Computed values

formula	symmetry	case	theory	result
Mo2Re2S5Se2Te	#6	-	HSE06+D3(BJ)	average volume per atom 17.7 Å3/atom
In3Ir2TiZr2	#38	(010) face, 6.4 Å film	HISS	calculated band gap 0.00 eV
O8Sr2Zr3	#12	substitutional sulfur on the oxygen site (site 1 of 3), 1 in 16	r2SCAN meta-GGA	substitution energy E_sub 2.81 eV
Ag2AuCu4In2	#12	-	PET-OMat-S (machine-learned potential)	bulk elastic modulus 98 GPa